First-principles data

Task: estimate the transition-state theory on ωB97M-V//r2SCAN+rVV10 result for RuO4 adsorbed on OH-terminated α-cristobalite SiO<sub>2</sub>(101) (single silanols, 4.9 OH/nm²) (A = 1.63 nm², P = 10 Pa) (remark: not checked against measurements).
Answer: lg θ<sub>eq</sub> for molecular adsorption at 250 °C, with no reactions considered -7.9

Task: estimate the transition-state theory on HSE06-D3(BJ)//r2SCAN+rVV10 result for H2 adsorbed on β-Si3N4(0001) with 6.0 OH and 6.0 NH per nm², carrying the product of O-H* + MoO2(acac)2 → O-MoO2(acac)* + Hacac (A = 1.50 nm², P = 10 Pa) (remark: not checked against measurements; the slab has a lower form).
Answer: lg θ<sub>eq</sub> for molecular adsorption at 250 °C, with no reactions considered -7.3